With DFT-r2SCAN, we obtain for B2 RhLu a modulus of rigidity of 56 GPa and a Young's modulus of elasticity of 148 GPa.